DFT results

* hexagonal Sc3Zr (P-6m2), substitutional Hf impurity at the Zr site (HfZr), 1/9 substitution: r2SCAN meta-GGA energy of substitution 0.0 eV
* TeAsCl, substitutional O impurity at the Cl site (OCl) in a sheet, 1/12 substitution: DFT (PBEsol) energy of substitution 0.6 eV
* TaMoS4 (R3m), Bi substituting for Ta, 1 in 4: DFT-LDA (remark: doubtful: it includes the strain energy of another functional's geometry) energy of substitution 5.8 eV
* half-Heusler TiPtGe (F-43m), Ta substituting for Ti, 1 in 8: r2SCAN meta-GGA energy of substitution 1.9 eV